Calculated properties

CCHC* → CHC* + C* on O/Ru(0001) (O precoverage = 3.9 nm⁻²) (surface cell area 1.02 nm²) was studied in rev-vdW-DF2 (remark: the barrier may be too high, as the path starts above the reactants' lowest state), where its r‡(C–C), breaking bond equals 2.09 Å, its imaginary frequency of the transition state (magnitude, rigid slab) equals 360 cm-1, its net Bader charge of the adsorbate at the transition state equals -1.01 e and its zero-point energy contribution to the forward activation barrier equals -0.10 eV. Within rev-vdW-DF2, CCHCHCCCO* dissociation into CCHCHCC* and CO* on Ir(211) is found to have a r‡(C–C), breaking bond of 1.79 Å, an imaginary frequency of the transition state (magnitude, rigid slab) of 365 cm-1, a net Bader charge of the adsorbate at the transition state of -0.90 e and a zero-point energy contribution to the forward activation barrier of -0.07 eV.